Simulation summary

crystal	space group	case	functional	remark	result	expt.
the gas-phase dissociative ionization e⁻ + P(vinyl)3 → P(vinyl)2 + C2H3⁺ + 2 e⁻	-	-	CCSD(T)//ωB97X-D3(BJ)	not checked against measurements	thermochemical onset at 0 K 11.79 eV	-
gaseous Ru(O)H2⁺	-	quartet, rearranged, cation of: dihydridooxoruthenium	ωB97X-D3(BJ)	-	harm. freq. (mode 1/6, ascending) 168 1/cm; harm. freq. (mode 2/6, ascending) 590 1/cm; harm. freq. (mode 3/6, ascending) 655 1/cm; harm. freq. (mode 4/6, ascending) 804 1/cm; harm. freq. (mode 5/6, ascending) 2203 1/cm; harm. freq. (mode 6/6, ascending) 3764 1/cm	-
Pd/Co(0001) surface alloy with 0.25 ML Pd in the top layer	-	-	r²SCAN+rVV10	the added element's arrangement is assumed	vacuum work function 5.1 eV	-
gas-phase reaction Hf(CH3O)(MeCp)2(CH3) + SiH3OH → Hf(OSiH3)(CH3O)(MeCp)(CH3) + MeCpH	-	second reactant: a molecular model of a lone silanol, in its smallest model; surface modeled: silica; MeCpH: 1-methylcyclopentadiene	transition-state theory with Eckart tunneling on ωB97M-V//ωB97X-D3(BJ)	not checked against measurements	common logarithm of the limiting high-pressure reaction probability per collision at 100 °C -13.3; common logarithm of the limiting high-pressure reaction probability per collision at 200 °C -11.9; common logarithm of the limiting high-pressure reaction probability per collision at 300 °C -11.0; common logarithm of the limiting high-pressure reaction probability per collision at 400 °C -10.3	-
cubic diamond (carbon)	-	Cᵢ–Si_C pair, charge -2, Cs symmetry, local vibrational mode: the highest of 2, mainly a stretch of C-C	r²SCAN	-	harmonic vibrational wavenumber 1867 1/cm; ω_harm (¹²C → ¹³C at the defect's C) 1826 1/cm; harmonic frequency with one ¹²C atom 1.32 Å from the defect's C replaced by ¹³C 1841 1/cm	-
IrZr	Cmcm	r2SCAN-relaxed structure, a < c < b	HSE06 + Boltzmann transport with a constant mean free path	not checked against measurements	Δρ_⊥/ρ_0 (orbital, averaged over three axes, Bλ = 100 T·nm) 1.5 %; Δρ_⊥/ρ_0 (orbital, averaged over three axes, Bλ = 1000 T·nm) 49 %; longitudinal orbital MR ratio [ρ(B) − ρ(0)]/ρ(0) at Bℓ = 100 T nm, three-axis mean 0.48 %; longitudinal orbital MR ratio [ρ(B) − ρ(0)]/ρ(0) at Bℓ = 1000 T nm, three-axis mean 7.2 %	-
surface reaction Ru(CH₃)F₄(ads) + H(ads) → RuF₄(ads) + CH₄(ads) on Ru(0001)	-	-	harmonic transition-state theory on r²SCAN+rVV10//rev-vdW-DF2	the same calculation in rev-vdW-DF2 missed its lab check on barriers	base-10 logarithm of the per-site forward rate constant in s⁻¹ at 200 °C and unit coverages -3.2; base-10 logarithm of the per-site forward rate constant in s⁻¹ at 300 °C and unit coverages -0.3; base-10 logarithm of the per-site forward rate constant in s⁻¹ at 400 °C and unit coverages 1.8; log10 of the backward rate constant in site⁻¹ s⁻¹ at 300 °C and unit coverages -1.5	-
SiCl₄ + CH₃OH → SiCl₃OCH₃ + HCl (gas-phase protonolysis)	-	-	transition-state theory with Eckart tunneling on PW6B95-D3(BJ)//ωB97X-D3(BJ)	the same calculation in ωB97M-V missed its lab check on rates	log10(k_∞/cm³ molecule⁻¹ s⁻¹) at 100 °C -23.8; log10(k_∞/cm³ molecule⁻¹ s⁻¹) at 200 °C -21.7; log10(k_∞/cm³ molecule⁻¹ s⁻¹) at 300 °C -20.3; log10(k_∞/cm³ molecule⁻¹ s⁻¹) at 400 °C -19.3	-
OH-covered SiO₂ (0001) surface (α-quartz model) with 9.7 silanediol-type hydroxyls per nm², counted as OH	-	etch step (*O)2SiF(OH) + HF(g) → (*O)SiF2(OH) + *OH (HF breaking the Si-O back bond), lateral cell area of 1.44 nm²	r²SCAN+rVV10	-	change in zero-point energy from the adsorbed state to the transition state -0.05 eV; change in zero-point energy from the separated reactants to the transition state 0.04 eV; zero-point correction to the adsorption energy before reaction 0.09 eV; ZPVE correction to ΔE_rxn (product relative to separated reactants) 0.10 eV	-
near-interface Ga dangling bond backed by three N, Si₃N₄ on the polar faces of Al₀.₂₅Ga₀.₇₅N	-	0.6 Å into the Al0.25Ga0.75N from interface 1, the metal face, (0001), of Al0.25Ga0.75N against Si3N4, total charge +1, reaction: Ga-H + H on an anion → bare Ga + H2	HSE06 + transition-state theory with a kT/h prefactor	one path at one site in one model; not checked against measurements	log10(k_forward [s⁻¹]), ZPE included, at 125 °C -2.5; log10(k_forward [s⁻¹]), ZPE included, at 400 °C 4.0; zero-point-corrected log10 of the reverse reaction rate in s⁻¹ at 125 °C 8.1; zero-point-corrected log10 of the reverse reaction rate in s⁻¹ at 400 °C 10.3	-
F adatom on a freestanding 2H-MoS₂ monolayer	-	-	rev-vdW-DF2	such values missed their lab check	ε(+1/0) − E_v 0.47 eV; E_c − ε(+1/0) 1.25 eV; CTL (+1/0) w.r.t. vacuum -5.69 eV; ε(0/-1) − E_v 1.00 eV; E_c − ε(0/-1) 0.73 eV; CTL (0/-1) w.r.t. vacuum -5.16 eV	-
reaction between surface-bound Mo(OH)Cl₄ and one hydrogen adatom that leaves MoCl₄ and H₂O adsorbed on the Si-terminated (101̄1) face of hexagonal MoSi₂	-	-	harmonic transition-state theory on rev-vdW-DF2	this method missed its lab check on barriers; the surface itself rearranges; the saddle is only one stage's, and another may be higher; DFT didn't follow the whole path	base-10 logarithm of the per-site forward rate constant in s⁻¹ at 200 °C and unit coverages -6.8; base-10 logarithm of the per-site forward rate constant in s⁻¹ at 300 °C and unit coverages -3.3; base-10 logarithm of the per-site forward rate constant in s⁻¹ at 400 °C and unit coverages -0.9; log10 of the backward rate constant in site⁻¹ s⁻¹ at 300 °C and unit coverages 5.2	-
magnesia	-	F_O–B_Mg pair, lowest formation energy configuration for each q	HSE	not checked against measurements	P_min (q = 0), lowest principal value of the elastic dipole tensor P_ij (P > 0 for expansion) -1.2 eV; intermediate principal elastic dipole component, charge 0 (sign convention: positive = expansive) 11.8 eV; largest principal value of the elastic dipole tensor in charge state 0 (positive for lattice expansion) 21.8 eV	-
bare Mo(110) surface	-	reaction HfCl4 → HfCl3* + Cl* at a full inhibitor layer of butylphosphonic acid (bound by BuPO3H2 → PC4H10O3* + ½ H2; 5.9 per nm²), lateral cell area: 1.54 nm²	optB88-vdW//r²SCAN+rVV10	not checked against measurements; a higher saddle may lie on the way; an inhibitor lifts off the surface, over an unknown barrier; includes a rearrangement of the surface; the inhibitors move aside, over an unknown barrier; the top may be a constrained point on the way into the layer	transition-state energy relative to the separated reactants 0.93 eV; shift of the transition-state energy by the inhibitor, inhibited less uninhibited surface, each at its best site 3.69 eV	-
reaction Ru(acac)2(CO)2(g) + 3/2 SiH3Cl(g) → RuSi(s) + 4/5 CH2CCCCH2(g) + 1/2 SiHCl3(g) + 2 CH3CHO(g) + 4 CO(g) + 17/5 H2(g)	-	acac: acetylacetonate	rev-vdW-DF2	this method missed its lab check, putting depositions too far uphill	reaction energy (electronic) 7.55 eV; ΔG at 200 °C with each gas at 1 bar 0.79 eV; ΔG at 300 °C with each gas at 1 bar -0.42 eV; ΔG at 400 °C with each gas at 1 bar -1.63 eV	-
SrCu2Si2	I4/mmm	-	r²SCAN	-	a 4.1745 Å; length of lattice vector c 9.8923 Å	a = 4.2, c = 10 Å (ThCr2Si2 type)
gallium(III) nitride	-	point defect Ge_N, charge +1, spin 1, about C3v symmetry, nucleus: Ga with 3 N at 1.90 to 1.92 Å and 1 Ge at 2.35 Å, 2.35 Å from the atom with the most spin, mean of 3 alike	HSE	the isotropic part lacks core polarization	isotropic hf interaction constant a of ⁶⁹Ga 19.8 MHz; ⁶⁹Ga anisotropic hyperfine parameter b (A∥ = a + 2b) 27.1 MHz	-
molybdenum mononitride	Pnma	Hᵢ migration, over-barrier hopping only, D_min direction [100]	PBEsol + harmonic transition-state theory on rescaled r²SCAN geometries and vibrations	not checked against measurements; most of the impurity would be trapped at vacancies, so a measured diffusivity would be lower	common logarithm of the diffusion constant in m² s⁻¹ at 100 °C -21.8; common logarithm of the diffusion constant in m² s⁻¹ at 400 °C -14.7; common logarithm of the diffusion constant in m² s⁻¹ at 800 °C -11.5; activation energy for diffusion from the Arrhenius slope at 400 °C 1.18 eV; log10 D_0 (D_0 in m²/s, T = 400 °C) -5.9	-
wurtzite-type Al₀.₇₅Sc₀.₂₅N with magnesium substituted on 4.17% and silicon on 4.17% of the cation sites	-	zero stress, one Al₃₂Sc₁₂Si₂Mg₂N₄₈ special quasirandom structure (SQS), single-domain	GGA-PBEsol	not checked against measurements	piezoelectric constant e33 2.37 C/m²; piezoelectric constant e31 -0.74 C/m²; piezoelectric constant e15 -0.29 C/m²; e31,f piezoelectric coefficient of a substrate-clamped film -2.10 C/m²	-
HgCa₂	Pnma	at the r2SCAN equilibrium geometry, lattice constants ordered b < a < c	LAK	-	average carrier speed at the Fermi level 4.12 ×10⁵ m/s	-
lone Ru adatom on the Pd-alloyed Cu(100) surface, with Pd in 25% of top-layer sites	-	-	transition-state theory on PBEsol with r²SCAN+rVV10's prefactor	not checked against measurements; the added element's arrangement is assumed; the prefactor is assumed, and may be tenfold off	rate constant k_ex(25 °C) per path for exchange with a surface atom 83 s⁻¹; rate constant k_ex(100 °C) per path for exchange with a surface atom 12000 s⁻¹; rate constant k_ex(250 °C) per path for exchange with a surface atom 3.4e+06 s⁻¹; rate constant k_ex(400 °C) per path for exchange with a surface atom 7.9e+07 s⁻¹	-
ligand-exchange equilibrium [MoO₃(OH)]⁻ + C₂H₄O₂ ⇌ [MoO₃(C₂H₃O₂)]⁻ + H₂O in water	-	ligand, in any protonation state: acetate	DLPNO-CCSD(T)/CBS//B3LYP-D4 plus ωB97M-V/SMD solvation with no outer waters	not checked against measurements, and ωB97M-V/SMD's mean absolute error on binding constants is 8.1 log units	decimal logarithm of the equilibrium constant K at 25 °C -0.6	-
gaseous Ru(PH3)⁻	-	doublet, anion of: (phosphine)ruthenium	PBE0-D3(BJ)//ωB97X-D3(BJ)	a ground state's spin is unsure	electronic energy of the S = 3/2 state relative to the S = 1/2 state 0.18 eV	-
Ga-Zn-O in the amorphous phase (Ga:Zn at. ratio 2:1)	-	Zn atom (bonded to 5 O; 2.85 Å from the defect) at interstitial H (charge +1; as a hydroxyl; nearest metals Ga at 2.4 Å, Ga at 2.5 Å, Zn at 2.8 Å, Zn at 2.9 Å and Zn at 3.3 Å)	HSE06 on r²SCAN geometries	such values missed their lab check; a learned potential made the glass; includes a lasting rearrangement of the glass	C_Q(⁶⁷Zn) 18.4 MHz	-